r2SCAN gives zinc-blende indium phosphide a crystal density of 4.70 g/cc, an energy relative to competing phases of -281 meV atom⁻¹ and an E_coh per atom of 3.27 eV atom⁻¹. Experimentally, InP (F-43m) has a density of 4.78 g/cm³ (zincblende) and a cohesive energy of 157.4 kcal/mol (sphalerite, heat of atomization from formation and evaporation heats).
r2SCAN predicts that C₄SiV₆ (Cmcm) has a crystal density of 5.67 g/cc, an energy relative to competing phases of 43 meV atom⁻¹, an E_coh per atom of 6.36 eV atom⁻¹ and a DOS(EF) of 0.51 per eV per atom.
r2SCAN gives Sc3GaO6 (R-3) a crystal density of 4.39 g/cc, an energy relative to competing phases of 11 meV atom⁻¹ and an E_coh per atom of 6.58 eV atom⁻¹.
r2SCAN gives NbSn₂ (Fddd) a crystal density of 8.12 g/cc, an energy relative to competing phases of -2 meV atom⁻¹, an E_coh per atom of 4.43 eV atom⁻¹ and a DOS(EF) of 0.54 per eV per atom. In the lab, it shows a density of 8.08 g/cm³.